[rev-vdW-DF2] reaction Ru(dmpd)2* → Ru(CH3C(CH)CHC(CH2)CH3)(dmpd)* + H* on Ru(10-15) precovered with 11.8 H per nm², 1.69 nm² cell, dmpd: 2,4-dimethylpentadienyl (remark: this method missed its lab check on clean surfaces' barriers): energy of the transition state relative to the gas-phase reactant = -2.32 eV
[r2SCAN+rVV10//rev-vdW-DF2] the reaction CH3OH* → CH2OH* + H* on Rh(111) precovered with 1.9 acac per nm², 1.57 nm² cell, acac: acetylacetonate (remark: the same calculation in rev-vdW-DF2 missed its lab check on clean surfaces' barriers; the barrier may be too high, as the path starts above the reactants' lowest state; any barrier to entering the layer is left out; the slab's lower magnetic state isn't used): energy of the transition state relative to the gas-phase reactant = -0.30 eV
[rev-vdW-DF2] reaction MoCp(CO)2(NO)* → Mo(cyclo[CCHCHCHCH])(CO)2(NO)* + H* on Mo(321) precovered with 10.8 H per nm², surface cell area 1.67 nm² (remark: this method missed its lab check on clean surfaces' barriers): energy of the transition state relative to the gas-phase reactant = -3.31 eV, energy of the transition state less that on the clean surface, both relative to the gas = 1.83 eV
[r2SCAN+rVV10//rev-vdW-DF2] dissociation of adsorbed CH₃CH₂I into adsorbed CH₂CH₂I and H on Ir(111) at an EtCp precoverage of 1.9 nm⁻², surface cell area 1.61 nm² (remark: the same calculation in rev-vdW-DF2 missed its lab check on clean surfaces' barriers; any barrier to entering the layer is left out; further bonds break past the saddle): energy of the transition state relative to the gas-phase reactant = -0.79 eV